Calculated properties

strontium cobalt nickel arsenide (SrCo₃Ni₆As₅) (P6₃/mmc) / DFT-PBE / formation energy: -0.40 eV per atom
strontium silver calcium oxide (SrAg₄CaO₄) (C2) / r2SCAN+rVV10 (remark: doubtful: it includes the strain energy of another functional's geometry) / formation energy: -1.27 eV per atom
intermetallic ScAlBi₂ (R3m) / DFT-PBEsol (remark: doubtful: it includes the strain energy of another functional's geometry) / formation energy: 0.03 eV per atom
lead iron tin oxide (PbFe₂SnO₆) (R3) / DFT-PBEsol / formation energy: -1.34 eV per atom
Al₄P₂NSb (Pmm2) / DFT-PBE / formation energy: -0.51 eV per atom
LuLiH2F2 (R3m) / PBE+D3(BJ) / formation energy: -2.00 eV per atom
Ba2ZrTiO6 (P4/mmm) / MS2 (remark: doubtful: it includes the strain energy of another functional's geometry) / formation energy: -3.42 eV per atom
orthorhombic chromium vanadate (Cmcm) / DFT-PBEsol / formation energy: -2.24 eV per atom